r2SCAN gives the point defect Cu<sub>C</sub> in 3C-SiC (charge +2, 1 unpaired electron) (remark: rough, as its electronic state depends on the k-points) a smallest eigenvalue of the on-site force-constant matrix of Cu of 9.1 eV/Å², an on-site force constant of Cu along the intermediate principal axis of 11.2 eV/Å² and a maximum principal value of the onsite force-constant tensor Φ<sub>ii</sub> of the copper atom of 18.5 eV/Å².